Simulation summary

InLiPtZr in F4̄3m, #216 / r2SCAN meta-GGA / mean atomic volume 17.2 A^3/atom
AgAl₂₇Sn₁₄Te₁₄ in P1, #1 / HSEsol / mean atomic volume 29.2 A^3/atom
Pt₄U₃ in R3̄, #148 / r2SCAN meta-GGA / mean atomic volume 21.2 A^3/atom
Hf9Zr12N22 in P-3m1 / r2SCAN meta-GGA / mean atomic volume 12.1 A^3/atom